r2SCAN ΔSCF on r2SCAN+rVV10 geometries run on hydroxylated anatase TiO2(001), with 4.7 terminal OH per nm², Si atom (in SiH3; bonded to 3 H, and to O of the surface) of the adsorbed product of the step O-H* + SiH3(NiPr2) → O-SiH3* + HNiPr2, coverage 0.78 per nm² (remark: not checked against measurements; the real surface's full reconstruction is left out; the product may have lower forms) finished: shift in Si 2p3/2 binding energy from that of Si bonded to 3 H and N in SiH3(NiPr2) vapor = 0.26 eV, initial-state Si 2p3/2 CLS vs. Si bonded to 3 H and N in gas-phase SiH3(NiPr2) = 1.15 eV, screening (final-state) component of the Si 2p3/2 XPS shift relative to Si bonded to 3 H and N in free SiH3(NiPr2) molecules = -0.89 eV
rev-vdW-DF2 run on Ir(CO)2 adsorbed on Ir(100) finished: net Bader charge of the adsorbate = 0.03 e, ΔΦ upon adsorption (1 adsorbate per 1.19 nm²) = 0.06 eV, highest-frequency harmonic mode of the adsorbate = 2012 cm-1
HSE06-D3(BJ)//r2SCAN+rVV10 with a ωB97M-V cluster correction run on clean α-quartz SiO2(0001) terminated with Si–O–Si bridges, reaction BCl3 → BCl2* + Cl* (dissociative adsorption), simulation cell of area 1.44 nm² (remark: r2SCAN+rVV10 missed its lab check on barriers; another bond may react more easily; may be largely strain) finished: reverse activation energy = 0.42 eV
RPBE//rev-vdW-DF2 run on Al(C2H5)2I on Al/Cu-terminated η2-CuAl(001) (axis setting b < c < a) (remark: the same calculation in rev-vdW-DF2 missed its lab check) finished: ΔE_ads (negative for stable adsorption) = -0.69 eV, energy of formation from Al(s), CH4(g), HI(g) and H2(g) = 1.54 eV
r2SCAN ΔSCF on r2SCAN+rVV10 geometries run on hydroxylated α-Al2O3(1-102) substrate with 4.1 × 10¹⁴ terminal and 4.1 × 10¹⁴ bridging OH groups per cm², Br atom (bonded to Al of the surface; accepting an H bond from O) of reacted HBr (split into Br (on Al) and H (on O)), adsorption density 0.82 nm⁻² (remark: not checked against measurements; other products may be lower) finished: Br 3d5/2 binding energy shift relative to Br bonded to H in gas-phase HBr = -3.64 eV, Br 3d5/2 binding-energy shift excluding final-state relaxation, relative to Br bound to H in gaseous HBr = -1.74 eV, final-state term of ΔBE(Br 3d5/2) vs. gas-phase HBr (reference Br bonded to H) = -1.90 eV
rev-vdW-DF2 with HSE06 band edges run on Zn4SeS3 (P-43m, cubic), substitutional gadolinium impurity at the zinc site, ordered structure, atoms exchanged with the bulk elements (remark: the guest's 4f shell is frozen; not checked against measurements) finished: formation energy ΔEf with the Fermi level at the center of the bandgap = -1.43 eV, most stable charge state with the Fermi level at midgap = 1 e
PBEsol ΔSCF on r2SCAN+rVV10 geometries run on am-Ta2O5 with a surface OH concentration of 4.7 per nm², C atom (bonded to 2 H, C and S) of intact adsorbed EtSH, adsorption density 0.79 nm⁻² (remark: not checked against measurements; one small patch, and a learned potential made the glass; the surface is metastable, as it has a lower form) finished: ΔBE(C 1s) relative to C bonded to 2 H, C and S in gaseous C2H5SH = -1.14 eV
DFT-r2SCAN run on C (Fd-3m), O on C's site next to a vacancy of C, net spin 0 μB at charge +2 and 1 μB at charge +1 (remark: may be a broken-symmetry spin state; one charge would lose its carrier to a band; such barriers missed their lab check, and real ones can be far lower) finished: classical hole capture barrier at charge +1 from the configuration coordinate diagram = 0.06 eV, ΔEb for h⁺ capture (Marcus), initial charge state +1 = 0.06 eV
harmonic transition-state theory on rev-vdW-DF2 run on reaction Ru(dmbd)(CO)3* + O* → Ru(CH3C(CH)C(CH2)CH3)(CO)3* + OH* on Ru(10-15) precovered with 5.9 O per nm², 1.69 nm² cell, dmbd: 2,3-dimethylbutadiene (remark: this method missed its lab check on clean surfaces' barriers; the layer rearranges into a higher form than its reference, and a lower one may exist; the search may have missed a lower arrangement of the layer; only an estimate, as no saddle converged; may be too fast, as any rise to the separated fragments isn't counted) finished: log₁₀(k1/s⁻¹), forward step, per site with θ = 1 for each adsorbed reactant, T = 200 °C = -4.6, log₁₀(k1/s⁻¹), forward step, per site with θ = 1 for each adsorbed reactant, T = 300 °C = -1.4, log₁₀(k1/s⁻¹), forward step, per site with θ = 1 for each adsorbed reactant, T = 400 °C = 0.8
ωB97X-D3(BJ) run on the gas-phase protolysis Ta(CH3)2(NH2)Cl2 + NH3 → Ta(CH3)(NH2)2Cl2 + CH4 finished: Ta–C interatomic distance for the bond that reacts in the first reactant = 2.16 Å, Mayer bond index for the Ta-C bond that reacts in the first reactant = 1.08, Hirshfeld partial charge on the Ta atom of the first reactant = 0.69 e, H–N interatomic distance for the bond undergoing reaction in the second reactant = 1.01 Å, Mayer bond index for the H-N bond that reacts in the second reactant = 1.00
DFT-r2SCAN run on heavily Mn-doped Si3Ge (P-4m2) with 2.08% substitution on the Si sublattice (7.5×10²⁰ cm⁻³), ordered alloy host, neutral dopants in a periodic supercell, site with 2 Si and 2 Ge neighbors, lattice fixed at undoped r2SCAN values, C2v site, without spin-orbit coupling (remark: not checked against measurements; another form is close in energy, and other methods may prefer it; its carriers are neither clearly free nor bound; the valence band edge is ill-defined) finished: mean energy of the minority-spin Mn d level in the conduction band relative to the VBM = 1.58 eV, minority-spin Mn d conduction-band level bottom above the VBM = 0.90 eV, top of the minority-spin Mn d-derived conduction-band states, measured from the valence band maximum = 2.47 eV, occupancy of the minority-spin Mn d level in the conduction band = 0.0 %, fraction on the manganese atom of the minority-spin Mn d level in the conduction band = 45 %
PBEsol on rescaled r2SCAN geometries run on rhodium (Fm-3m, cubic), pair of substitutional manganese (replacing rhodium) and interstitial oxygen atoms, supercell with 108 lattice sites (remark: not checked against measurements) finished: binding energy of the lowest-energy configuration found (positive = attractive) = 0.808 eV
PBEsol on HSE06 geometries run on wurtzite AlN (P63mc), Zn on Al's site next to a vacancy of N, charge +1, spin 1/2, about Cs symmetry, nucleus: Al with 4 N at 1.84 to 1.90 Å, 3.14 Å from the atom with the most spin (remark: the isotropic part lacks core polarization) finished: isotropic component of the aluminum-27 hyperfine interaction = 9.54 MHz, b(²⁷Al) = (A∥ − A_iso)/2 = 0.43 MHz
DFT-r2SCAN run on pentatitanium trisilicide (P6_3/mcm, hexagonal), diffusion of interstitial cadmium (remark: not checked against measurements; a structure wasn't relaxed in its final electronic state) finished: activation energy for migration in the [001] direction = 1.20 eV, upper bound on the migration barrier for three-dimensional diffusion = 4.22 eV, highest saddle-point energy along the Cd diffusion path relative to bulk Cd = 3.72 eV, ΔE (true interstitial − most stable form, on a host atom's site) = 0.50 eV, diffusion barrier between interstitial sites, excluding paths that rest on a host atom's site = 0.71 eV
ωB97M-V//r2SCAN+rVV10 run on otherwise H-covered 4H-SiC(0001), reaction H(g) + NH2* → NH* + H2(g) (abstraction by a radical) at a surface Si atom, neighbouring Si site occupied by H, cell area 0.98 nm² (remark: not checked against measurements) finished: precursor-state adsorption energy before reaction (negative = bound) = 0.04 eV, energy of reaction from isolated reactants to adsorbed products, before any product desorbs = 0.41 eV, product desorption energy = 0.05 eV
ωB97M-V/SMD//B3LYP-D4 run on the aqueous cleavage of the Si-N bond of Si(NH2)3-NH2 (a cluster model of silicon nitride) by HF, no further explicit waters, etchant at 1 mol/L, associative path (remark: this method missed its lab check; the change with temperature is unreliable; ωB97M-V's Si-N barriers are far below those from measured etch rates) finished: Gibbs energy of activation at 80 °C taken as the largest increase from the reactants or any preceding minimum = 32.5 kJ/mol, log10 of the Eyring rate constant per bond (s⁻¹) at 80 °C and 1 M etchant = 8.1
r2SCAN+rVV10 run on Pca2₁ ZrO2, epitaxially strained to the (101) plane of the polar phase at -3% biaxial strain, in its own lowest-energy orientation finished: cell volume per cation = 32.78 Å³, σin-plane, mean (+ tensile, − compressive) = -12.7 GPa
rev-vdW-DF2 run on gaseous Zn2C16H28, the dimer of Zn(C4H7)2 (C4H7 has SMILES [CH-]=C(C)C), from the solid, SG P21, 16 formula units in the primitive cell finished: dipole moment magnitude = 0.32 D
r2SCAN+rVV10 run on clean (100) surface of copper, band of the antisymmetric C-H stretch of CH3 bonded to Si (6 modes per cell) at the reacting site after the step SiMe3(NMe2) → SiMe3* + NMe2*, simulation cell of 1.0 nm² (remark: such values missed their lab check in r2SCAN+rVV10; the product may have lower forms) finished: min. harmonic freq. in the band = 3037 cm-1, highest harmonic frequency in the band = 3099 cm-1
DFT-r2SCAN run on hexagonal gallium nitride, germanium–magnesium complex (Ge_Ga–Mg_Ga), charge 0, C1 symmetry, local vibrational mode: the 3rd highest of 4, in a phonon gap (remark: its lab check passed, but had no case like this) finished: vibrational frequency in the harmonic approximation = 370 cm-1, ω_harm (²⁶Mg substituted for ²⁴Mg at the defect Mg) = 364 cm-1
HISS run on substitutional fluorine impurity (F_O) in an amorphous oxide of In and Zn in the atomic ratio 1:2, on a fourfold-coordinated O site with Zn neighbors at 1.88, 1.92, 1.94 and 2.12 Å in the defect-free host (remark: a learned potential made the glass; not checked against measurements; one site in one model) finished: Fermi level, counted upwards from the conduction band minimum, at which the ion takes two electrons and parts into a neutral O vacancy and a distant ion (charge +1) = 0.42 eV
optB88-vdW//rev-vdW-DF2 run on IrF6* dissociation to IrF5* and F* on the Al/Ir-terminated IrAl(110) surface at a preadsorbed CH3 coverage of 6.8 nm⁻², A = 1.02 nm² (remark: the same calculation in rev-vdW-DF2 missed its lab check on clean surfaces' barriers; the saddle has no imaginary mode on a rigid slab; any barrier to entering the layer is left out) finished: apparent activation barrier, referenced to the gas-phase reactant = -4.07 eV
r2SCAN on HSE06 geometries run on m-hafnium oxide, carbon–tin complex (C_O–Sn_Hf), charge -1, spin 1/2, on the O site with 4 Hf at a mean 2.20 Å, about C1 symmetry, nucleus: Hf with 6 O at 2.05 to 2.28 Å and 1 C at 2.31 Å, 2.31 Å from the atom with the most spin (remark: this charge is never the stable one; the isotropic part lacks core polarization) finished: Hf-177 isotropic HFCC = 102 MHz, ¹⁷⁷Hf anisotropic hyperfine parameter b (A∥ = a + 2b) = 14.5 MHz
PBEsol ΔSCF on r2SCAN+rVV10 geometries run on β-Si3N4(0001) with 6.0 F and 6.0 NH per nm², F atom (bonded to Hf; one of 4 alike) of intact adsorbed HfF4, coverage 0.67 per nm² (remark: its lab check passed, but had no case like this) finished: F 1s BE (vs. E_vac of the adsorbate-free surface, one-point calibration to experiment) = 690.97 eV
rev-vdW-DF2 run on Langmuir–Hinshelwood reaction HCl(a) + O(a) → OH(a) + Cl(a) on the Si-terminated (011) face of PtSi (Miller indices for b < a < c) (remark: the surface itself rearranges) finished: dTS(Cl-H), breaking bond = 1.51 Å, length of the forming H-O bond in the transition state = 1.29 Å, magnitude of the imaginary frequency at the transition state in the rigid-slab approximation = 739 cm-1, net QTAIM charge on the adsorbate in the transition state = -1.53 e, ZPE(TS) − ZPE(reactant state) = -0.04 eV
DLPNO-CCSD(T)/CBS//B3LYP-D4 plus ωB97M-V/SMD solvation run on aqueous cleavage of the Si-H bond of Si(CH3)3-H (a cluster model of hydrogen-rich SiC or SiCO) by water, neat H₂O, direct path not via an adduct, 3 added explicit H₂O (remark: this method missed its lab check) finished: complexation free energy at 25 °C (reactant complex minus separated reactants) = 22.6 kJ/mol, relative Gibbs free energy of TS1 (Si-O bond making, Si-H bond breaking, 25 °C, separated reactants = 0) = 171.9 kJ/mol, ΔG of the intermediate vs. separated reactants (bond broken, new group bound to the center, 25 °C) = 167.7 kJ/mol, ΔG of TS2 vs. separated reactants (H transfer, 25 °C) = 186.5 kJ/mol, Gibbs free energy change from the separated reactants to the product complex at 25 °C = -57.6 kJ/mol
DFT-r2SCAN run on zinc-blende SiGe (F-43m, cubic), hydrogen–oxygen complex (H_i–O_i), chemically ordered alloy, total spin moment of 0 μ_B in the +1 charge state and 1 μ_B in the 0 charge state, with the +1 state in a metastable geometry (remark: one charge is never the lowest (negative U); from an extrapolated curve; such values missed their lab check) finished: structural relaxation energy of the q = +1 state from the atomic positions of the q = 0 state = 0.67 eV
r2SCAN+rVV10 run on SiOₓ glass (x = 1.5, simulated as Si44O66), reaction Si-O + HCl → Si-Cl + H-O of one molecule with one Si-O bond, at one 1.66 Å bond picked for a low transition state, with the attacked Si bonded to 2 O and 2 Si, and the leaving O to 2 Si at an angle of 145° to the bond, with the molecule beside it, before it reacts (remark: the glass is a bond-switching model) finished: r(Si_attacked–O_leaving) = 1.69 Å, Si(attacked)–Cl(molecule) distance = 3.45 Å, interatomic distance between the reacting molecule's Cl and the migrating H = 1.30 Å, O···H distance (leaving atom to transferred atom) = 1.81 Å
DFT-r2SCAN run on diniobium nitride (P-31m, trigonal), In in solid solution, rich limits from the elemental reference phases or the onset of spontaneous vacancy formation, neglecting secondary compound phases (remark: this method missed its lab check) finished: equilibrium Ea for Nb-vacancy-assisted diffusion from the ground-state site, Nb-rich = 5.91 eV, equilibrium activation energy Q for diffusion via Nb vacancies in the N-rich limit, measured from its lowest-energy site = 4.33 eV
ωB97X-D3(BJ) run on pre-reaction complex of the gas-phase protolysis MoI4 + HN(CH3)2 → Mo(N(CH3)2)I3 + HI, on the triplet surface finished: r(Mo–I) of the scissile bond = 2.57 Å, Mayer bond order of the Mo–I bond broken in the reaction = 1.19, r(H–N) of the scissile bond = 1.02 Å, Mayer bond order of the H–N bond broken in the reaction = 0.94, r(Mo–N) for the bond made in the reaction = 2.33 Å, MBO(Mo–N) for the bond formed during the reaction = 0.39
RPBE on r2SCAN geometries run on trinickel silicide (Pm-3m, cubic), La in solid solution, rich limits from the elemental reference phases or the onset of spontaneous vacancy formation, neglecting secondary compound phases (remark: the same calculation in r2SCAN missed its lab check; this route is in doubt) finished: equilibrium Ea for Ni-vacancy-assisted diffusion from the ground-state site, Ni-rich = 4.06 eV, equilibrium activation energy Q for diffusion via Ni vacancies in the Si-rich limit, measured from its lowest-energy site = 1.22 eV
r2SCAN on HSE06 geometries run on diamond cubic silicon, magnesium interstitial defect, charge +1, spin 1/2, about Td symmetry, nucleus: Si with 4 Si at 2.34 to 2.44 Å and 1 Mg at 2.50 Å, 2.5 Å from the atom with the most spin, mean of 4 alike (remark: probably depends on the cell's size; sensitive to the k-mesh; the isotropic part lacks core polarization) finished: isotropic ²⁹Si hyperfine parameter A_iso = -27.6 MHz, ²⁹Si anisotropic hyperfine parameter b (with A∥ = a + 2b) = 0.44 MHz